Computed values

Task: estimate the r2SCAN+rVV10 result for KTlGe (space group P63/mmc).
Answer: E_form -0.08 eV atom⁻¹

Q: What does r²SCAN give for LuAl₂Si₂ (space group P-3m1)?
A: The E_form is -0.35 eV atom⁻¹.

Q: What does r²SCAN give for NaRh3Ga2 (space group P6/mmm)?
A: The E_form is -0.33 eV atom⁻¹.

Task: estimate the r²SCAN result for Li2HgGeTe4 (space group Pm).
Answer: E_form -0.46 eV atom⁻¹

Q: What does optB88-vdW give for Ge₄Te₃I₂ (space group Cm)?
A: The E_form is -0.17 eV atom⁻¹.

Q: What does r2SCAN+rVV10 give for (HF)₂(OF₂) (space group Cm)?
A: The E_form is -0.95 eV atom⁻¹.

Q: What does r2SCAN+rVV10 give for Sc₂SnSe₄ (space group Pnma)?
A: The E_form is -1.52 eV atom⁻¹.

Task: estimate the r²SCAN result for Co₂NiBe₂B (space group Cmcm).
Answer: E_form -0.24 eV atom⁻¹